First-principles data

When the (0001) intrinsic stacking fault with ...ABABCACA... stacking in rhenium (#194) (εxx = εyy = +2%, with x and y in the plane) is calculated with LDA on r2SCAN geometries (remark: not checked against measurements), the planar fault energy is 233 mJ/m².
We ran PBEsol on r2SCAN geometries on the I2 stacking fault on (0001) in a random wurtzite Al0.5In0.5N alloy (segregation-free) (remark: the same calculation in r2SCAN missed its lab check; one plane may not have kept its fault) and found that its areal fault energy is 76.1 mJ/m².
When the extrinsic SF on (111) in aluminum antimonide (#216) is calculated with PBEsol on r2SCAN geometries (remark: not checked against measurements), the planar fault energy is 19.2 mJ/m².
We ran PBEsol on r2SCAN geometries on the intrinsic SF on (111) in a disordered face-centred cubic Cu₀.₉₁₇Si₀.₀₈₃ alloy (segregation-free) (remark: the same calculation in r2SCAN missed its lab check) and found that its areal fault energy is -14.4 mJ/m².
We ran LDA on r2SCAN geometries on the antiphase domain boundary on (110) in zinc telluride (#216) (electron concentration 10×10²⁰ cm⁻³) (remark: not checked against measurements) and found that its planar fault energy is 746 mJ/m².
We ran RPBE on r2SCAN geometries on the stacking fault in the (0001) plane of niobium disilicide (#180) (displacement vector 1/6[21̄1̄0]) (remark: the same calculation in r2SCAN missed its lab check) and found that its planar fault energy is 384 mJ/m².
We ran RPBE on r2SCAN geometries on the T2 (I3) stacking fault on (0001) in magnesium (#194) (remark: not checked against measurements) and found that its planar fault energy is 38.3 mJ/m².
We ran LDA on r2SCAN geometries on the IDB*-type inversion domain boundary on the (112̄0) plane of beryllium oxide (#186) (remark: not checked against measurements) and found that its planar fault energy is 286 mJ/m².
We ran r2SCAN meta-GGA on the intrinsic-type stacking fault on the (111) plane of germanium (#227) (biaxially compressed by 2% in the plane) (remark: not checked against measurements) and found that its planar fault energy is 58.9 mJ/m².
We ran HSE06 on r2SCAN geometries on the antiphase domain boundary on (110) in silicon carbide (#216) (with in-plane displacement from the ideal configuration, biaxial strain ε∥ = +2%) (remark: not checked against measurements) and found that its planar fault energy is 2013 mJ/m².
We ran r2SCAN meta-GGA on the (111) coherent twin boundary in beryllium selenide (#216) (rotation twin) (remark: not checked against measurements) and found that its planar fault energy is 17.6 mJ/m² and its unrelaxed fault energy is 18.5 mJ/m².
When the (110) APB with an in-plane rigid-body translation in aluminum arsenide (#216) (after a lateral shift from the ideal structure) is calculated with r2SCAN meta-GGA (remark: not checked against measurements), the planar fault energy is 631 mJ/m².
We ran LDA on r2SCAN geometries on the antiphase domain boundary on (110) in cobalt aluminide (#221) (1/2[11̄1] translation, with the structure then moved off ideal parallel to the fault plane) (remark: the same calculation in r2SCAN missed its lab check) and found that its planar fault energy is 1129 mJ/m².
We ran LDA on r2SCAN geometries on the IDB*-type inversion domain boundary on the (112̄0) plane of indium phosphide (#186) (remark: not checked against measurements) and found that its planar fault energy is 219 mJ/m².
We ran RPBE on r2SCAN geometries on the (0001) intrinsic stacking fault with ...ABABCACA... stacking in zirconium (#194) (biaxially compressed by 2% in the plane) (remark: not checked against measurements) and found that its planar fault energy is 216 mJ/m².
When the coherent twin boundary on (111) in TiAl (P4/mmm) (under 3% tensile strain along the plane's normal, counting the work against that constant stress) is calculated with PBEsol on r2SCAN geometries (remark: not checked against measurements), the planar fault energy is 78.2 mJ/m².